We ran vdW-DF-C09 on a Sn_In center in InAl3C3 [P-6m2, #187] (substituted fraction x = 1/4) (remark: doubtful: it includes the strain energy of another functional's geometry) and found that its ΔE_sub is -0.06 eV. When a Hg_Cu center in stannite CuZn2GaSe4 [I-42m, #121] (substituted fraction x = 1/4) is calculated with SevenNet-l3i5 (machine-learned potential), the ΔE_sub is 0.48 eV. We ran DFT-PBEsol on In substituting for Ti in TiIrO4 [P-421m] (1 in 4) (remark: doubtful) and found that its ΔE_sub is 5.11 eV. We ran DFT (LDA) on an Ag_Cu center (site 3 of 3) in eta2-AlCu (substituted fraction x = 1/15) and found that its ΔE_sub is 0.59 eV. When a Si_As center in sodium tetrathioarsenate [I-43m, #217] (substituted fraction x = 1/4) is calculated with DFT-PBEsol, the ΔE_sub is -1.02 eV. When an As_Se center in CaY2Te2Se2 [P2/m, #10] (substituted fraction x = 1/8) is calculated with DFT-PBE (remark: doubtful: it includes the strain energy of another functional's geometry), the ΔE_sub is 2.44 eV. We ran DFT-PBE on Al substituting for Ga in PtInGa [F-43m] (1 in 8) and found that its ΔE_sub is -0.36 eV. We ran DFT-r2SCAN on a Cl_N center (site 3 of 3) in Zr6CN3 [R3, #146] (substituted fraction x = 1/12) and found that its ΔE_sub is 2.22 eV. We ran PBE+D3(BJ) on a vanadium substitutional on Ta in TaWSSe3 [P3m1, #156] (substituted fraction x = 1/4) and found that its ΔE_sub is 0.45 eV. We ran PET-OMAD-S+D3(BJ) (machine-learned potential) on a vanadium substitutional on W (next to 6 S) in WSSe [P-6m2, #187] (substituted fraction x = 1/8) and found that its ΔE_sub is -0.55 eV. When a Ba_Sr center in SrPb3S2Se2 [R-3m, #166] (substituted fraction x = 1/4) is calculated with DFT-r2SCAN (remark: doubtful: it includes the strain energy of another functional's geometry), the ΔE_sub is 0.26 eV. We ran PBE+D3(BJ) on a Bi_Te center (next to 1 Mo and 2 W) in W3MoSe4Te4 [Pmm2, #25] (substituted fraction x = 1/8) and found that its ΔE_sub is 1.54 eV.